Calculated properties

formula & symmetry & theory & electron density of states mass [m_e] & effective density of conduction states at 300 K [per cm³] & distance to the next conduction band [eV] & hole mass [m_e] & hole density of states mass [m_e] & effective density of valence states at 300 K [per cm³] \\
\hline
YAlH6 & #166 & DFT-r2SCAN & 0.41 & 6.6e+18 & 1.38 & 0.56 & 2.9 & 1.2e+20 \\